scalar-relativistic PBE0 predicts that an isolated pair of neutral H and Zr atoms (lowest electronic state found, head-on collision, by centre-of-mass energy) (remark: not checked against measurements) has a distance of closest approach at 1 eV of 1.243 Å, a distance of closest approach at 3 eV of 1.150 Å, a distance of closest approach at 10 eV of 0.965 Å, a distance of closest approach at 30 eV of 0.750 Å, a distance of closest approach at 100 eV of 0.519 Å and a distance of closest approach at 300 eV of 0.3301 Å. scalar-relativistic r2SCAN predicts that a two-atom system of uncharged C and Br in free space (lowest electronic state found, head-on collision, vs. center-of-mass energy) (remark: not checked against measurements) has a distance of closest approach at 1000 eV of 0.3807 Å and a distance of closest approach at 3000 eV of 0.2336 Å. scalar-relativistic PBE0 gives a two-atom system of uncharged H and S in free space (lowest electronic state found, head-on collision, vs. center-of-mass energy) (remark: not checked against measurements) a distance of closest approach at 1 eV of 0.939 Å, a distance of closest approach at 3 eV of 0.888 Å, a distance of closest approach at 10 eV of 0.775 Å, a distance of closest approach at 30 eV of 0.618 Å, a distance of closest approach at 100 eV of 0.4107 Å and a distance of closest approach at 300 eV of 0.2359 Å. scalar-relativistic ωB97M-V gives a two-atom system of uncharged He and Ru in free space (lowest electronic state found, head-on collision, vs. center-of-mass energy) (remark: not checked against measurements) a distance of closest approach at 1000 eV of 0.2678 Å and a distance of closest approach at 3000 eV of 0.1505 Å.